Compound; System; Theory; Remark; (+3/+1) charge transition level above the VBM of amorphous InGaZn4O7 [eV]
extra B atom at an interstitial site near the amorphous Al2O3/amorphous InGaZn4O7 interface; 1.2 Å from interface 1 in a-InGaZn4O7, bonded to 3 O for q = +3 and to 3 O for q = +1; TASK; "one site in one model; one charge is only metastable; the glass itself may hold the carrier; includes a wider rearrangement of the stack; not converged with the cell's size; its depth differs with its charge; the same calculation in HSE06 missed its lab check"; 2.49